Simulation summary

Compound  Symmetry  Case  Method  Remark  Result
CuAu-type In0.5Ga0.5As  -  titanium atom occupying a gallium lattice site (TiGa), 1 out of 8  SevenNet-l3i5+D3(BJ) (machine-learned potential)  -  substitution energy -0.04 eV
La4Sc3InO12  P-1  -  PBEsol  -  density 6.221 g/cm³; mean distance to the nearest neighbour 2.150 Å; lattice constant a 5.656 Å; lattice constant b 5.816 Å; lattice constant c 8.092 Å; mean distance from In to its 6 nearest neighbours 2.160 Å
ZrAs2  No. 62  neutral arsenic-site vacancy (VAs) (8-fold site), 24 atoms per supercell  LDA  -  density of states within about 0.4 eV of the Fermi level 0.256 states/eV per atom
ordered Sn0.4Si0.1Ge0.5  No. 160  -  r2SCAN+D3(BJ)  doubtful: it includes the strain energy of another functional's geometry  formation energy 0.11 eV/atom